Simulation summary

| Formula | Case | Method | Remark | Nuclear quadrupole coupling constant C_Q of ¹⁷O [MHz] |
|---|---|---|---|---|
| low-density amorphous structure of InGaZnO4 at 5.53 grams per cubic centimetre | O atom (bonded to 1 Ga and 2 Zn; 3.20 Å from the defect) at an O vacancy holding two H (charge +2; as one H on metal and a hydroxyl; the missing O was bonded to 1 Ga and 2 Zn; nearest metals Ga at 2.1 Å, Zn at 2.2 Å, Zn at 2.5 Å, Zn at 3.3 Å and Ga at 3.9 Å) | HSE06 on r2SCAN geometries | such values missed their lab check; a learned potential made the glass | 5.44 |